{"formula": "Ca4P2ClBr", "sg": "P2/m, No. 10", "case": "constrained to the Sr4P2ClBr lattice", "xc": "DFT (r2SCAN)", "mean nearest-neighbour distance [Å]": 3.045, "mean distance d_avg of the 6 nearest atoms from the Ca site [Å]": 3.160}
{"formula": "B2NP", "sg": "P-4m2, No. 115", "case": "uniaxial strain ε = -1% along [001]", "xc": "PET-OMat-S (machine-learned potential)", "volume [A^3/atom]": 8.7}